1. indium(III) antimonide (space group P4/mmm, no. 123): MACE-MPA-0 (machine-learned potential) formation energy 0.08 eV/atom; vs measured: InSb (cubic, F-43m): formation enthalpy -30.5 kJ/mol, or -0.158 eV/atom (298 K)